Computed values

Q: What does r2SCAN on r2SCAN+rVV10 geometries give for a surface Ir atom (bonded to 9 Ir, and to Nb of the adsorbate; level with the adsorbate-free surface's top heavy atom) beside intact adsorbed NbCl5 on clean Ir(111) surface (adsorbed at an areal density of 0.98/nm²)?
A: The Ir Bader charge (ground state) is -0.28 e and the Bader atomic charge q(Ir) in the core-hole final state, hole charge counted is -0.41 e.

Q: What does r2SCAN give for interstitial Ir in Ta4N5 (I4/m)?
A: The partial charge on iridium from Bader analysis is -0.10 e, the Ir site moment, m(Ir) is 0 μ_B, the defect relaxation volume is 10.0 Å3 and the shortest iridium-nitrogen distance is 1.97 Å.

Q: What does r2SCAN give for Ir migration by the interstitial mechanism in Ta2N (P-31m)?
A: The Q$_{B}$(Ir, TS) from Bader charge analysis is -1.45 e, the Ir magnetic moment at the saddle point is 0 μ_B, the relaxation volume at the saddle point is 18.9 Å3, the d$_{min}$(Ir-Ta) at the TS is 2.26 Å and the d$_{min}$(Ir-N) at the TS is 2.77 Å.

Q: What does r2SCAN give for an Ir atom occupying a B lattice site in HfB$_{2}$ (P6/mmm)?
A: The partial charge on iridium from Bader analysis is -1.84 e, the Ir site moment, m(Ir) is 0 μ_B, the defect relaxation volume is 18.6 Å3, the shortest iridium-boron distance is 2.02 Å and the shortest iridium-hafnium distance is 2.61 Å.

Q: What does r2SCAN give for Ir migration by the vacancy mechanism in ZrN (Fm-3m) (on N's site, paired with a vacancy of N)?
A: The Q$_{B}$(Ir, TS) from Bader charge analysis is -2.09 e, the Ir magnetic moment at the saddle point is 0 μ_B, the relaxation volume at the saddle point is 25.2 Å3 and the d$_{min}$(Ir-Zr) at the TS is 2.46 Å.

Q: What does r2SCAN give for an Ir atom occupying a Si lattice site in NbSi$_{2}$ (P6$_{2}$22)?
A: The partial charge on iridium from Bader analysis is -1.34 e, the Ir site moment, m(Ir) is 0 μ_B, the defect relaxation volume is 4.6 Å3, the shortest iridium-silicon distance is 2.51 Å and the shortest iridium-niobium distance is 2.69 Å.

Task: estimate the r2SCAN result for an Ir atom occupying a Ti lattice site in TiSi$_{2}$ (Fddd).
Answer: partial charge on iridium from Bader analysis -1.30 e, Ir site moment, m(Ir) 0 μ_B, shortest iridium-silicon distance 2.54 Å and shortest iridium-titanium distance 3.20 Å

Q: What does r2SCAN give for Ir hopping between interstitial positions in WC (P-6m2)?
A: The Q$_{B}$(Ir, TS) from Bader charge analysis is -0.71 e, the Ir magnetic moment at the saddle point is 0 μ_B, the relaxation volume at the saddle point is 20.5 Å3, the d$_{min}$(Ir-C) at the TS is 2.00 Å and the d$_{min}$(Ir-W) at the TS is 2.31 Å.